Calculated properties

AlV<sub>8</sub>Ta<sub>3</sub> in R3m by DFT (r2SCAN) → nearest neighbours (V–V) 2.46 Å, nearest neighbours (Ta–V) 2.91 Å, nearest neighbours (V–Al) 2.92 Å
Cu<sub>2</sub>K<sub>2</sub>RbCl<sub>6</sub> in C2/m by r²SCAN+rVV10 → nearest neighbours (Cu–Cl) 2.19 Å, nearest neighbours (K–Cl) 3.12 Å, nearest neighbours (Rb–Cl) 3.30 Å
Rb2TlBi in P21/m by r²SCAN+rVV10 → nearest neighbours (Tl–Bi) 3.08 Å, nearest neighbours (Rb–Tl) 3.75 Å
Rh<sub>3</sub>ZrSc<sub>2</sub> in P4/mmm by DFT (r2SCAN) → nearest neighbours (Sc–Rh) 2.79 Å, nearest neighbours (Zr–Rh) 2.80 Å